DFT results

r2SCAN run on Al2PAs (Pmn2_1, #31) finished: volume = 21.6 A^3/atom
PBEsol run on YNaGe2O6 (P4/mmm, #123) finished: volume = 10.4 A^3/atom